1. LaY3O6 (space group C2): DFT (r2SCAN) ratio of bulk to shear moduli (K/G) 2.42, longitudinal speed of sound 6.38 km s⁻¹, transverse speed of sound 3.29 km s⁻¹, mean sound velocity vm 3.68 km s⁻¹, Debye temperature TD 437 K, theoretical minimum κL 1.1 W/m-K
2. Ca4In2O (space group I41/amd): DFT (r2SCAN) elastic shear modulus 38.1 GPa, modulus of elasticity 90.7 GPa, ν 0.19, crystallographic density Dx 4.03 g/cm3, bulk modulus of elasticity 48.7 GPa, universal anisotropic index 0.25
3. BaF6Zn (space group R-3m, rhombohedral): r2SCAN shifted to the HSE06 gap refractive index at 589 nm (E ⊥ c) 2.76, refractive index for 589 nm light polarised parallel to the c-axis 3.08
4. C9H13Cl2CuN3 (space group P-1, triclinic): r2SCAN+rVV10 electron effective mass at 14° from the normal to the ab plane 34 mₑ